First-principles data

With r²SCAN, we obtain for hafnium tin oxide (Hf$_{3}$SnO$_{8}$) (space group P2, No. 3) a work of adhesion to Ag(001) by r2SCAN of 1.00 J/m² and a wetting ratio with Ag(001) by r2SCAN of 0.50. Calculations on Fm-3m Al(111) on I41/a CaWO4(101) with r2SCAN+rVV10 with HSE06 band edges (remark: this method failed a lab check: a barrier's change between two metals on one substrate) yield an electron barrier of 0.978 eV and a hole barrier of 4.60 eV. Calculations on the fcc Co(110)/rhombohedral GeTe(11-20) interface with r2SCAN+rVV10 yield a shortest distance across of 2.30 Å and an interface dipole of 0.101 eV. Calculations on P63/mmc Re(10-10) on Pbca PdSe2(001) with r2SCAN+rVV10 with HSE06 band edges (remark: this method failed a lab check: a barrier's change between two metals on one substrate) yield a hole barrier of 0.340 eV. Calculations on the SrSnO$_{3}$/PbHfO$_{3}$ heterojunction, pseudomorphic on PbHfO$_{3}$(001) with a dielectric-dependent hybrid+SOC yield a hole barrier from the first layer into the second of -1.34 eV, a theoretical first layer's gap of 4.01 eV and a theoretical second layer's gap of 3.48 eV. With r2SCAN+rVV10, we obtain for the monoclinic BiVO$_{4}$(010)/ferroelectric orthorhombic ZrO$_{2}$(100) interface a work of separation of 2.23 J/m², a shortest distance across of 2.26 Å and an interface dipole of -0.0135 eV. Calculations on a zinc-blende BeTe(110)/tetragonal PbTiO$_{3}$(100) heterostructure with r2SCAN+rVV10 with HSE06 band edges yield a valence offset (film less substrate) of 1.41 eV and a conduction offset (film less substrate) of 0.936 eV. With r2SCAN+rVV10, we obtain for the rhombohedral SrCN$_{2}$(01-12)/rhombohedral MoS$_{2}$(0001) interface a work of separation of 0.366 J/m², a shortest distance across of 3.15 Å and an interface dipole of -0.310 eV. With r2SCAN+rVV10, we obtain for the tetragonal Ta$_{2}$Si(101)/orthorhombic PdP$_{2}$O$_{6}$(210) interface (remark: this method failed a lab check: work of separation) a work of separation of 2.58 J/m². With r²SCAN, we obtain for MnFeAl4 (space group P4/mmm) a work of adhesion to MgO(001) by r2SCAN of 1.66 J/m² and a wetting ratio with MgO(001) by r2SCAN of 0.55. Calculations on the η′-Cu$_{6}$Sn$_{5}$(110)/hexagonal Mg(10-11) interface with r2SCAN+rVV10 yield a work of separation of 1.66 J/m², a shortest distance across of 2.52 Å and a contact potential of 0.521 eV. Calculations on a cubic InSb(110)/cubic Ge(110) heterostructure with r2SCAN+rVV10 with HSE06 band edges yield a valence offset (film less substrate) of -0.398 eV and a conduction offset (film less substrate) of -0.980 eV. When the interface of Ge with InSb is measured, the valence band offset is 0 eV (in size) and the conduction band offset is 0.5 eV (in size, (110) face, amorphous Ge overlayer, photoemission).